Simulation summary

We ran r2SCAN meta-GGA on tetragonal Ta5WCr4 (P4/mmm) (at 3 GPa) and found that its computed E_gap is 0.00 eV.